{"compound": "ordered Hf2Al0.25Ga0.75", "space_group": "P422", "method": "RPBE", "density of states N(E) averaged over approximately EF ± 0.4 eV [states/eV per atom]": 0.939}